DFT results

Within r²SCAN, In2Ga3AlN6 (space group P3m1) (remark: doubtful) is found to have a c-axis lattice thermal conductivity at 300 K of 42.79 W/m·K. Within r2SCAN+D3(BJ), BeS (space group P-3m1) (-1% biaxial strain in the (0001) plane) is found to have a mean atomic volume of 15.3 Å^3/atom. Within DSH, LiMgInO3 (space group Imm2) is found to have a computed lowest direct bandgap of 5.741 eV. Within r²SCAN, Cu2ZnSnS4 (space group I-42m) is found to have a computed lowest direct bandgap of 0.334 eV. Within WC, AuZn5 (space group P-62m) is found to have a mean atomic volume of 13.7 Å^3/atom. CsNaCdS2 (space group P3m1) was studied in GGA-PBEsol (remark: doubtful), where its harmonic average of the effective mass of holes over crystal directions equals 0.845 m_0. Within PET-MAD-S 1.6 (machine-learned potential), HfW2C2 (space group R-3m) (remark: without LO-TO splitting) is found to have an ω_max(Γ) of 636 1/cm. Within HSE, Hf4CN3 (space group Pmmm) is found to have an E_f of -1.64 eV atom⁻¹. Within GGA-PBEsol, Ag2GaAlS4 (space group I-4) (remark: doubtful) is found to have an average κ_L at 300 K of 1.375 W/m·K, a κ_ph(300 K) perpendicular to the c axis of 1.503 W/m·K and an isotopically pure lattice thermal conductivity κ_pure at 300 K, averaged over x, y and z of 1.378 W/m·K. W3Rh (space group Pm-3n) was studied in HSE, where its bulk modulus equals 320 GPa. NaBrF2 (space group P63/mmc) (at 8 GPa) was studied in PET-OMAD-S (machine-learned potential), where its mean atomic volume equals 14.9 Å^3/atom. Within GGA-PBEsol, RbK3Na2P2 (space group P3m1) is found to have a mean atomic volume of 30.6 Å^3/atom.